Computed values

Europium incorporated on the silver sublattice (Eu_Ag) in alpha-AgSbS₂ [#15] (4e site at (0, 0.49, 0.25), most favorable growth conditions for the defect) was studied in r2SCAN with HSE06 band edges (remark: further charges may be stable), where its ΔH_f (E_F = E_VBM + E_g/2) equals 0.81 eV. Within HSE06, a manganese-on-chromium antisite defect (Mn_Cr) in K₃MnCrO₈ [#160] (remark: further charges may be stable) is found to have a (1+/0) defect level above the top of the valence band of 1.14 eV and a (1+/0) defect level below the bottom of the conduction band of 0.91 eV.